Calculated properties

[LDA (VWN)] MoTi2HfN4 in No. 156: electronic DOS in a window of about ±0.2 eV centered on the Fermi energy = 0.589 states/eV per atom
[PBE] AlGa3N3P in No. 156: electronic DOS in a window of about ±0.2 eV centered on the Fermi energy = 0.059 states/eV per atom